formula & symmetry & case & method & remark & result \\
\hline
OH-terminated amorphous Al$_2$O$_3$ (7.2 OH nm⁻²) & - & C atom (in a molecule with no bond to the surface; bonded to 2 C and F; one of 2 alike) of intact adsorbed hexafluorobutadiene, adsorbate coverage of 0.90 per nm² & HSE06 ΔSCF on r2SCAN+rVV10 geometries & not checked against measurements; one small patch, and a learned potential made the glass; the surface is metastable, as it has a lower form & C 1s binding energy shift with respect to C bonded to 2 C and F in the free C$_4$F$_6$ molecule -1.42 eV \\
vapor-phase conversion of SiH$_2$I$_2$ and SiCl(CH$_3$)$_3$ into SiHClI$_2$ and SiH(CH$_3$)$_3$ by exchange of ligands & - & - & ωB97M-V//ωB97X-D3(BJ) & not checked against measurements & ΔH$_r$(T = 298 K) 27.2 kJ/mol; ΔG$_r$ at 1 bar and 100 °C 25.3 kJ/mol; ΔG$_r$ at 1 bar and 200 °C 25.0 kJ/mol; ΔG$_r$ at 1 bar and 300 °C 24.7 kJ/mol; ΔG$_r$ at 1 bar and 400 °C 24.4 kJ/mol \\
wurtzite aluminum nitride & - & $\mathrm{Au_{Al}}$ defect, charge +1, spin 3/2, about C3v symmetry, nucleus: Au with 4 N at 2.11 to 2.12 Å, part of the defect and with the most spin & PBEsol on HSE06 geometries & - & net unpaired spin inside the atomic Voronoi polyhedron 0.798 electrons \\
amorphous oxide with a metal composition of In:Ga:Zn = 1:1:2 & - & O atom (bonded to 1 In, 1 Ga and 1 Zn at 1.82 to 2.12 Å), quenched sample no. 8, free of defects & HSE06 on r2SCAN geometries & such values missed their lab check; a learned potential made the glass & nuclear quadrupole coupling constant C_Q of ¹⁷O 5.62 MHz \\
first intermediate in the aqueous cleavage of the Ge-O bond of Ge(GeH3)(OH)2-OGeH3 (a cluster model of germanium's native oxide) by HF with H3O⁺ & - & 3 further explicit waters, etchant at 1 mol/L, its parts already together, associative path; at this point: adduct & ωB97M-V/SMD//B3LYP-D4 & - & Ge-O WBO (bond to leaving group) 0.35; IAO partial charge of the central Ge 1.37 e; leaving O atom charge (IAO) -0.79 e; new-bond Ge–F Wiberg index 0.48 \\
CuAu-type InGaAs$_2$ & - & $\mathrm{Cr_{Ga}}$ defect, ordered alloy, ground-state structure in each charge state & hybrid DFT (HSE06) & not checked against measurements & V$_{rel}$ (q = 0) 0.4 Å^3; biaxial strain coefficient of the formation energy, (001) plane, tensile strain positive, charge state q = 0 -48 meV/%; lower limit over orientations of the formation energy vs. tensile strain slope, [100] uniaxial stress in the tetragonal setting, charge 0 -56 meV/%; maximum strain derivative of the defect formation energy over orientations, uniaxial tension along [100] of the tetragonal cell, charge state 0 8 meV/% \\
wurtzite gallium nitride & P6$_3$mc, #186 & $\mathrm{Pt_{i}}$ defect, charge +1, spin 1/2, about C1 symmetry, nucleus: Ga with 4 N at 1.92 to 1.98 Å and 1 Pt at 2.65 Å, 2.65 Å from the atom with the most spin & hybrid DFT (HSE06) & - & net unpaired spin inside the atomic Voronoi polyhedron -0.001 electrons; local s-channel spin population (PAW-sphere projection) -0.001 electrons; net p-electron spin within the atom's projector augmented-wave sphere -0.003 electrons; d contribution to the site's PAW-sphere spin magnetisation 0.002 electrons \\
V$_2$N (divanadium nitride) & P$\bar{3}$1m, #162 & sodium diffusing interstitially & RPBE on r2SCAN geometries & not checked against measurements & activation energy for migration within the (001) plane 0.72 eV; barrier to long-range 3D migration 1.41 eV; highest saddle-point energy along the Na diffusion path relative to bulk Na 8.09 eV \\
one Sr atom on free-standing monolayer InSe with one Se vacancy in the upper face & - & - & r2SCAN+rVV10 & not checked against measurements; a trap on the path costs more to leave; leaving the opening costs more & through-layer migration barrier for an atom landing on the upper face, relative to its landing site 1.13 eV; permeation barrier through the sheet from the lower side, relative to the adsorption site where the atom lands 1.34 eV \\
elementary step Al(CH$_3$)$_2$Cl* → Al(CH$_3$)$_2$* + Cl* on Al$_3$Ta(110) (Al termination) with N(CH$_3$)$_2$ pre-adsorbed at 3.6 per nm² & - & cell cross-section 1.4 nm^2 & harmonic transition-state theory on rev-vdW-DF2 & this method missed its lab check on clean surfaces' barriers; the layer rearranges into a higher form than its reference, and a lower one may exist; may be too fast, as any rise to the separated fragments isn't counted & lg(k$_{fwd}$/s⁻¹) at 200 °C 7.4; lg(k$_{fwd}$/s⁻¹) at 300 °C 8.5; lg(k$_{fwd}$/s⁻¹) at 400 °C 9.3; log10 of the reactive sticking coefficient at 300 °C, neglecting site blocking by the layer -5.5 \\
gas-phase dissociative electron attachment e⁻ + SeH(OSiMe3) → SeH⁻ + OSiMe3 & - & - & ωB97M-V//ωB97X-D3(BJ) & not checked against measurements & thermodynamic threshold (T = 0 K) 0.56 eV \\
InGaZnO$_4$ (IGZO) & P2/m, #10 & ($\mathrm{Sn_{In}}$–$\mathrm{Va_{Zn}}$) defect complex, cation-ordered structure, In site coordinated by 6 O, average distance 2.19 Å, total magnetic moment 1 μB for q = 0 and 0 μB for q = -1 & DD-r2SCAN + one-dimensional multiphonon theory with HSE06 coupling & one charge is never the lowest (negative U); the carrier changes its orbital on the way; from an extrapolated curve; near or past the s-wave limit, so it only shows fast capture; such values missed their lab check badly, and real capture can be far faster & direct nonradiative multiphonon hole capture cross section at T = 300 K, initial charge state -1 5.2e-14 cm² \\
Pt$_2$Si (diplatinum silicide) & I4/mmm, #139 & sheared along [11$\bar{1}$] on (011), cell otherwise free to relax & DFT (r2SCAN) & - & bond length d of the most stretched Pt–Pt pair at a shear strain of 0% 2.788 angstrom; bond length d of the most stretched Pt–Pt pair at a shear strain of 1.4% 2.802 angstrom; bond length d of the most stretched Pt–Pt pair at a shear strain of 2.4% 2.813 angstrom; bond length d of the most stretched Pt–Pt pair at a shear strain of 3% 2.819 angstrom; bond length d of the most stretched Pt–Pt pair at a shear strain of 3.5% 2.824 angstrom; bond length d of the most stretched Pt–Pt pair at a shear strain of 4.4% 2.834 angstrom \\
Ga replacing Hf near the interface of an amorphous HfO$_2$ layer on amorphous InGa$_3$Zn$_2$O$_8$ & - & site in the amorphous HfO$_2$ film, 1.5 Å off interface 2, CN = 6 (O) & hybrid DFT (HSE06) & one site in one model & net spin magnetic moment in charge state -1 0.00 μB; shortest bond length of the Ga atom, to O, charge state -1 1.924 angstrom; atomic charge of Ga in the intrinsic atomic orbital basis, charge state -1 1.04 e \\
reactant complex of the gas-phase abstraction Cu(P(CH3)3)Cp + O → Cu(P(CH2)(CH3)2)Cp + OH & - & spin multiplicity 3 & PW6B95-D3(BJ)//ωB97X-D3(BJ) & not checked against measurements & enthalpy minus the summed enthalpies of the isolated reactants, all at 298 K -145.9 kJ/mol \\
aqueous cleavage of the Ge-Ge bond of GeH3-GeH3 (a cluster model of germanium) by OH⁻ with N(CH3)4⁺ & - & direct mechanism with no adduct intermediate, 3 additional explicit waters, preformed etchant complex at 1 mol/L & B3LYP-D4/C-PCM & this method missed its lab check; a structure keeps a stray imaginary mode; ωB97M-V's barriers for Ge and SiGe are far above those from measured etch rates & Gibbs energy change at 25 °C on going from the structure at the foot of the ωB97M-V barrier to the one at its top 101.6 kJ/mol \\
two-Si-coordinated N dangling bond with extra F near the interface of Si$_3$N$_4$ and the polar faces of GaN & - & Ga-face (0001) GaN/a-Si$_3$N$_4$ interface 1, 2.7 Å into the Si$_3$N$_4$ & DFT (r2SCAN) & one site in one model; shallow levels aren't counted; a lower structure may be missing; the passivant doesn't stay bonded at the defect; the defect moves or rebonds away from this site & stable charge state q at E$_F$ = E$_V$ (GaN) 0.00 e; stable charge state for the Fermi level at the GaN conduction band minimum -2 e \\
the reaction Ti(N(CH3)2)4* → Ti(CH3NCH2)(N(CH3)2)3* + H* on Si-terminated C54-TiSi2(111) precovered with 3.9 N(CH3)2 per nm² & - & 1.82 nm² cell & harmonic transition-state theory on RPBE//rev-vdW-DF2 & the search may have missed a lower arrangement of the layer; may be too fast, as any rise to the separated fragments isn't counted & log10 of the reactive sticking coefficient at 300 °C, neglecting site blocking by the layer -24.6 \\
gaseous GaMe2(nPr) & - & name: dimethyl(propyl)gallium & G0W0@ωB97X-D3(BJ)//ωB97X-D3(BJ) & not checked against measurements & binding energy of occupied level 8, counted from the highest, with levels of like energy grouped 15.1 eV; binding energy of occupied level 9, counted from the highest, with levels of like energy grouped 15.6 eV; binding energy of occupied level 10, counted from the highest, with levels of like energy grouped 19.2 eV; binding energy of occupied level 11, counted from the highest, with levels of like energy grouped 21.6 eV; binding energy of occupied level 12, counted from the highest, with levels of like energy grouped 21.9 eV; binding energy of occupied level 13, counted from the highest, with levels of like energy grouped 25.0 eV \\
amorphous oxide with a metal composition of In:Ga:Zn = 5:1:6 & - & Zn atom (bonded to 5 O at 2.05 to 2.35 Å), quenched sample no. 7, free of defects & HSE06 on r2SCAN geometries & such values missed their lab check; a learned potential made the glass & C_Q (e²qQ/h) of ⁶⁷Zn -7.1 MHz \\
Pd2 cluster on Rh(111) & - & best structure from the search, no reaction with the substrate & DFT (PBEsol) & the same calculation in r2SCAN+rVV10 missed its lab check & −E$_{form}$ per atom of the adsorbed cluster, relative to isolated adatoms (positive = stable) 0.15 eV; energy required to detach a single atom from the cluster onto the bare surface as an isolated adatom 0.30 eV; excess energy per atom relative to the bulk metal 0.57 eV; E$_{bind}$ per atom, free-atom reference (positive = stable) 3.87 eV \\
vapor-phase conversion of Mo(CH$_3$)F$_5$ and Al(CH$_3$)$_3$ into Mo(CH$_3$)$_2$F$_4$ and Al(CH$_3$)$_2$F by exchange of ligands & - & - & r2SCAN-D4//ωB97X-D3(BJ) & not checked against measurements & ΔH$_r$(T = 298 K) -94.5 kJ/mol \\
the reaction SiH2OC(CF3)(CHC(CF3)(O))* → hfac* + SiH2* on Ir(100) & - & hfac: hexafluoroacetylacetonate & harmonic transition-state theory on r2SCAN+rVV10//rev-vdW-DF2 & the same calculation in rev-vdW-DF2 missed its lab check on barriers; the saddle is mainly another motion than the bond's breaking; further bonds break past the saddle & lg(k$_{fwd}$/s⁻¹) at 200 °C 10.5; lg(k$_{fwd}$/s⁻¹) at 300 °C 11.0; lg(k$_{fwd}$/s⁻¹) at 400 °C 11.3; log10 of the reverse rate coefficient in s⁻¹ per surface site at 300 °C, for unit coverages of the reacting species 8.3 \\
rock salt GaN with Li on 8.33% of the cation sites and Ti on 16.7% of the cation sites & - & stress-free, one quasi-random Ga36Ti8Li4N48 cell & HSE06 on r2SCAN+rVV10 geometries & the same calculation in r2SCAN+rVV10 missed its lab check & energy above the wurtzite phase 567.2 meV per formula unit \\
O vacancy decorated with 2 F atoms near the amorphous HfO$_2$/amorphous InGaZnO$_4$ interface & - & within non-crystalline HfO$_2$, 5.7 Å from interface no. 1 & HISS & one site in one model; a lower structure may be missing; not checked against measurements & ΔE$_{pass}$ relative to F$_2$ molecules, E$_F$ at mid-gap of a-InGaZnO$_4$ (negative = exothermic) -4.68 eV; ΔE for passivation by 2 HF with H$_2$ released, negative if exothermic, E$_F$ at mid-gap of a-InGaZnO$_4$ 1.41 eV \\
MgZnO$_2$(Pmc21):Ce_Mg 12.5%, 2.6×10²¹ cm⁻³ & - & ordered alloy, neutral dopants in a periodic supercell, undoped r2SCAN lattice parameters, without SOC & DFT (r2SCAN) & not checked against measurements & Fermi energy measured from the bottom of the conduction band in the dopant-free host with as many added electrons and a uniform neutralizing background 1.576 eV \\
edge-site SiF$_2$-Si bond of a Si10 cluster model of H-terminated Si(100), oxidized in water by a H$_2$O$_2$ + HF mixture & - & 1 mol dm⁻³ preassociated etchant, 3 further water molecules treated explicitly, oxidation in more than one elementary step & LC-ωPBE-D3(BJ)/SMD//B3LYP-D4 & this method missed its lab check & Gibbs free energy barrier at 25 °C (largest rise from the reactants or any preceding minimum) 72.2 kJ/mol; common logarithm of the transition-state theory (TST) rate per bond per second with 1 molar pre-associated etchant at 25 °C 0.1 \\
α-quartz silica & P3$_2$21, #154 & ($\mathrm{B_{Si}}$–$\mathrm{Mg_{Si}}$) defect complex, lowest formation energy configuration for each q & DFT (r2SCAN) & the supercell may bias an open shell's anisotropy; not checked against measurements & min eig(P$_{ij}$), elastic dipole tensor, q = -2, E$_F$ − E$_{VBM}$ = 0 (positive for expansion) -3.2 eV; second-largest principal value of the elastic dipole tensor P$_{ij}$ at q = -2 with the Fermi level at the valence band edge (positive sign for expansion) 0.4 eV; maximum principal elastic dipole, charge -2, E$_F$ − E$_{VBM}$ = 0 (positive for expansion) 6.1 eV \\
the reaction Ni(tmeda)Cl2* → Ni(tmeda)Cl* + Cl* on Al/Ni-terminated NiAl(110) precovered with 6.1 Cl per nm² & - & 1.64 nm² cell, tmeda: tetramethylethylenediamine & rev-vdW-DF2 & this method missed its lab check on clean surfaces' barriers; the barrier may be too high, as the path starts above the reactants' lowest state; the layer rearranges into a higher form than its reference, and a lower one may exist; the search may have missed a lower arrangement of the layer; no saddle was found on the path & proposed-path barrier height above the adsorbed initial state 0.55 eV; E$_{max}$(covered) − E$_{max}$(clean) along the proposed path, each referenced to the gas 0.10 eV \\
Si$_{0.5}$Ge$_{0.5}$(100) with Si–OH and Ge–H on every dimer, alternating sides along the dimer row & - & C atom (in C2H4; bonded to 2 H and C, and to Si of the surface) of reacted C2H4 (inserted into a surface Ge-Si bond), adsorbate coverage of 0.82 per nm² & r2SCAN on r2SCAN+rVV10 geometries & one random arrangement of the alloy; other products may be lower & ground-state Bader charge of C -0.68 e; Q$_{Bader}$ of C (final state, incl. core-hole charge) -1.36 e; change in adsorbate Bader electron population from the ground state to the core-hole state (overestimates electron transfer) 0.42 \\
the reaction CH3CH(CH3)OH* → CH3CH(CH3)O* + H* on Mo(110) precovered with 8.0 Cl per nm² & - & 1.12 nm² cell & r2SCAN+rVV10//rev-vdW-DF2 & the same calculation in rev-vdW-DF2 missed its lab check on clean surfaces' barriers; the layer rearranges into a higher form than its reference, and a lower one may exist & activation barrier relative to the adsorbed reactant 0.60 eV \\
elementary step SiH$_2$Cl$_2$* → SiH$_2$Cl* + Cl* on TaSi$_2$(10$\bar{1}$2) (Si termination) with CH$_3$O pre-adsorbed at 7.9 per nm² & - & cell cross-section 1.53 nm^2 & r2SCAN+rVV10//rev-vdW-DF2 & the same calculation in rev-vdW-DF2 missed its lab check on clean surfaces' barriers; the layer has a lower arrangement that the search missed; the saddle has no imaginary mode on a rigid slab; the surface itself rearranges; counts from the reactant's rearranged layer; the top may be too high, as its layer is in a higher form than the reactant's; the search may have missed a lower arrangement of the layer; may include a further rebuilding of the surface; a lower path, on which other bonds change too, may exist; the barrier may be too low, as DFT didn't follow the whole path; it binds differently on the clean surface & coverage-induced shift of the transition-state energy from its clean-surface value, both relative to the gas phase 1.25 eV \\